{"compound": "hafnium nitride (HfN)", "space_group": "Fm3̄m", "system": "V_N–P complex, P at a site neighboring 6 Hf", "method": "r2SCAN", "P vibrational energy ħω (lowest of three modes, frozen host lattice) [meV]": 61, "intermediate ħω of the three localized P modes in a rigid host lattice [meV]": 61, "highest vibrational mode energy ħω of P (host atoms fixed) [meV]": 61}